rev-vdW-DF2 gives SiH3OH* on Si-terminated Mo5Si3(110) (remark: this method missed its lab check) an E_ads (negative if bound) of -1.36 eV and a formation energy relative to H2O(g), SiH4(g) and H2(g) of -2.00 eV. LAK on r2SCAN geometries gives a Zn atom (bonded to 4 O at 1.94 to 2.07 Å) in low-density amorphous InGaZnO4 (5.53 g/cm³) (undefected host, quenched structure no. 5) (remark: such values missed their lab check; a learned potential made the glass) a ⁶⁷Zn quadrupole coupling C_Q (eQV_zz/h) of 19.8 MHz. ωB97M-V/SMD//B3LYP-D4 with no outer waters predicts that the 2H⁺/2e⁻ reduction of [TeO(OH)5]⁻ to [TeO2(OH)]⁻ and 3 H2O in water (remark: this method missed its lab check; the method's mean absolute error on like measurements is 0.49 V) has a standard reduction potential on the SHE scale of 1.03 V. LAK on r2SCAN geometries predicts that the F-43m InP host with germanium incorporated at 3.12% of the phosphorus lattice positions (6.1×10²⁰ cm⁻³) (ordered neutral dopants, r2SCAN+rVV10 lattice parameters of the pristine host, spin-orbit coupling neglected) (remark: not checked against measurements; the mass is rough, as the band is strongly mixed) has a band velocity at EF normalised to the undoped value after correction for band folding by the dopant array of 0.98.